GGA-PBEsol run on Hf₂Rh₆C in Fm-3m finished: E_form = -0.75 eV per atom
GGA-PBEsol run on ordered Hf₀.₅Zr₀.₅O₂ in P2₁/m finished: E_form = -3.60 eV per atom
MACE-MPA-0 (machine-learned potential) run on ordered Al₀.₅In₁.₅SiS in C2 finished: E_form = -0.21 eV per atom
r2SCAN+D4 run on Al5P3Sb2 in R3m finished: E_form = -0.45 eV per atom
GGA-PBEsol run on Fr2Na3Br5 in C2/m finished: E_form = -1.71 eV per atom
GGA-PBEsol run on ZrAu₃ in I4/mmm finished: E_form = -0.50 eV per atom
GGA-PBEsol run on hexagonal magnesium diboride finished: E_form = -0.13 eV per atom [measured: formation enthalpy = -13.3 kcal/mol, or -0.192 eV/atom (298 K)]
HSE run on Ga₂Al₂P₃Bi in P3m1 (remark: doubtful: it includes the strain energy of another functional's geometry) finished: E_form = -0.39 eV per atom
r²SCAN run on In4GeSb2Se in I-42m finished: E_form = -0.27 eV per atom
HSE run on ZnNi₂AuN in P4/mmm finished: E_form = -0.02 eV per atom
PET-MAD-S 1.6 (machine-learned potential) run on LaScAuSi2 in I-4m2 finished: E_form = -0.84 eV per atom
rVV10 run on Ti₃SO₅ in P31m finished: E_form = -2.78 eV per atom
SCAN+rVV10 run on ordered Hf₀.₅Zr₀.₅Ti₄Mn in P-1 (remark: doubtful: it includes the strain energy of another functional's geometry) finished: E_form = -0.05 eV per atom
LDA+SOC run on PtAg5 in P-6m2 (remark: doubtful: it includes the strain energy of another functional's geometry) finished: E_form = 0.03 eV per atom
LDA run on InAlBAs3 in Cm (remark: doubtful: it includes the strain energy of another functional's geometry) finished: E_form = -0.08 eV per atom
GGA-PBEsol run on CuGaAl in F-43m finished: E_form = -0.16 eV per atom
HSE run on MoNi₆Zn in P4/mmm finished: E_form = -0.01 eV per atom
PET-OMat-S (machine-learned potential) run on Mo3TiC2Ge2 in P3m1 finished: E_form = -0.34 eV per atom
r²SCAN run on Cr₃Ru in Immm finished: E_form = 0.29 eV per atom
MACE-MPA-0+D3(BJ) (machine-learned potential) run on CSbO₃ in R-3m finished: E_form = -1.34 eV per atom
rMS-RPBEl run on Pt₇Pd in Fm-3m finished: E_form = -0.02 eV per atom
HSE run on Zr2NiGe in P21/m finished: E_form = -0.71 eV per atom
optB88-vdW run on WPt₂Cu in Pmmm finished: E_form = -0.19 eV per atom
MACE-MPA-0 (machine-learned potential) run on Mg₂RuAl in P6₃/mmc finished: E_form = -0.25 eV per atom
HSE run on KInSe in Cmcm finished: E_form = -0.58 eV per atom
LAK run on LaSrPdAg in Amm2 (remark: doubtful: it includes the strain energy of another functional's geometry) finished: E_form = -0.42 eV per atom
GGA-PBEsol run on Zr₅SiN₈ in R-3m finished: E_form = -1.37 eV per atom
mBEEF run on SnZn₃Te₄ in P-43m finished: E_form = -0.30 eV per atom
vdW-DF2 run on RbCsMgBrCl₃ in I4mm finished: E_form = -2.34 eV per atom
GGA-PBEsol run on ZrSn2CuN in P4/mmm finished: E_form = 0.04 eV per atom
GGA-PBEsol run on MgZrCo in Cmcm finished: E_form = -0.21 eV per atom
PET-OMAD-S (machine-learned potential) run on NbPd₆Sb in P4/mmm finished: E_form = -0.40 eV per atom